Simulation summary

monoclinic Ti<sub>2</sub>MnS<sub>6</sub> (C2/m)
functional: r2SCAN+rVV10
quadrupole coupling size (Ti): 8.98 MHz
highest NQR line (Ti): 1.92 MHz

tetragonal SnNi<sub>2</sub>Zr<sub>2</sub>Sb (I-42d)
functional: DFT (r2SCAN)
quadrupole coupling size (Sb): 17.1 MHz
highest NQR line (Sb): 5.14 MHz

tetragonal CuTi<sub>2</sub>As<sub>3</sub> (P-4m2)
functional: DFT (r2SCAN)
quadrupole coupling size (Cu): 19.5 MHz
highest NQR line (Cu): 9.76 MHz

tetragonal MgLaGeSi (I4<sub>1</sub>/amd)
functional: DFT (r2SCAN)
quadrupole coupling size (Mg): 1.06 MHz
highest NQR line (Mg): 0.289 MHz
field gradient Vzz (Ge): 8.17 ×10²¹ V/m²
field gradient's asymmetry (Ge): 0.14
quadrupole coupling size (Ge): 38.7 MHz
highest NQR line (Ge): 6.44 MHz

orthorhombic GaZnPdRu (Pmmm)
functional: DFT (r2SCAN)
quadrupole coupling size (Pd): 80.6 MHz
highest NQR line (Pd): 22.0 MHz
field gradient Vzz (Zn): 3.26 ×10²¹ V/m²
field gradient's asymmetry (Zn): 0.01
quadrupole coupling size (Zn): 9.60 MHz
highest NQR line (Zn): 2.88 MHz

BaLa2CrO5 (Immm)
functional: r2SCAN+U
quadrupole coupling size (La): 45.2 MHz
highest NQR line (La): 8.95 MHz
field gradient Vzz (Cr): 1.88 ×10²¹ V/m²
field gradient's asymmetry (Cr): 0.65
quadrupole coupling size (Cr): 6.83 MHz
highest NQR line (Cr): 3.65 MHz

orthorhombic RuCoSi (Pnma)
functional: DFT (r2SCAN)
quadrupole coupling size (Ru): 62.2 MHz
highest NQR line (Ru): 18.0 MHz
field gradient Vzz (Si): -1.98 ×10²¹ V/m²
field gradient's asymmetry (Si): 0.95

monoclinic Pt<sub>3</sub>PdCo (C2/m)
functional: DFT (r2SCAN)
quadrupole coupling size (Pd): 34.6 MHz
highest NQR line (Pd): 9.50 MHz

triclinic Co<sub>2</sub>CuBaF<sub>8</sub> (P-1)
functional: r2SCAN+U
quadrupole coupling size (Cu): 117 MHz
highest NQR line (Cu): 60.5 MHz
field gradient Vzz (Co): 6.58 ×10²¹ V/m²
field gradient's asymmetry (Co): 0.82
quadrupole coupling size (Co): 66.8 MHz
highest NQR line (Co): 13.3 MHz

tetragonal Sn<sub>4</sub>In<sub>2</sub>NiSr<sub>2</sub> (I4/mmm)
functional: DFT (r2SCAN)
quadrupole coupling size (In): 90.5 MHz
highest NQR line (In): 15.1 MHz
field gradient Vzz (Sn): -4.96 ×10²¹ V/m²
field gradient's asymmetry (Sn): 0.52

orthorhombic CrMgSi<sub>2</sub>O<sub>6</sub> (Pbca)
functional: r2SCAN+U
quadrupole coupling size (Cr): 16.8 MHz
highest NQR line (Cr): 8.82 MHz

LuOCl (R-3m)
functional: r2SCAN+rVV10
quadrupole coupling size (O): 1.01 MHz
highest NQR line (O): 0.303 MHz
field gradient Vzz (Cl): 0.69 ×10²¹ V/m²
field gradient's asymmetry (Cl): 0.00
quadrupole coupling size (Cl): 1.36 MHz
highest NQR line (Cl): 0.679 MHz

ZrRuSi (Pnma)
functional: DFT (r2SCAN)
quadrupole coupling size (Ru): 58.4 MHz
highest NQR line (Ru): 16.2 MHz
field gradient Vzz (Si): 1.67 ×10²¹ V/m²
field gradient's asymmetry (Si): 0.34

trigonal MgN<sub>2</sub>O<sub>6</sub> (P-3m1)
functional: r2SCAN+rVV10
quadrupole coupling size (N): 0.274 MHz
highest NQR line (N): 0.205 MHz
field gradient Vzz (O): 22.1 ×10²¹ V/m²
field gradient's asymmetry (O): 0.90
quadrupole coupling size (O): 13.7 MHz
highest NQR line (O): 3.68 MHz

orthorhombic IrNiLa (Imma)
functional: DFT (r2SCAN)
quadrupole coupling size (Ni): 10.3 MHz
highest NQR line (Ni): 5.43 MHz

cubic Ta<sub>3</sub>UK<sub>4</sub>O<sub>12</sub> (Im-3m)
functional: r2SCAN+U
quadrupole coupling size (Ta): 1681 MHz
highest NQR line (Ta): 360 MHz